Computed values

OH-terminated α-cristobalite SiO2(101) (single silanols, 4.9 OH/nm²), reaction O-H* + MoCl5 → O-MoCl4* + HCl, 10 Pa gas pressure, 1.63 nm² cell by transition-state theory on optB88-vdW//r2SCAN+rVV10 (remark: r2SCAN+rVV10 missed its lab check on sticking probabilities; a higher saddle may lie on the way) → log10 of the reverse rate constant in s⁻¹ at 250 °C 12.4, log10 of the reactive uptake coefficient at 250 °C 0.0
amorphous Si3N4 surface with 4.3 NH2 nm⁻² and 4.3 NH nm⁻², reaction N-H* + PCl3 → N-PCl2* + HCl, 10 Pa gas pressure, 1.16 nm² cell by transition-state theory on HSE06-D3(BJ)//r2SCAN+rVV10 (remark: r2SCAN+rVV10 missed its lab check on sticking probabilities; its edge-sharing tetrahedra may be unusually reactive; one patch of a glass that a learned potential made; the adsorbed by-product has given its proton to another atom; the slab has a lower form) → log10 of the reverse rate constant in s⁻¹ at 250 °C -3.0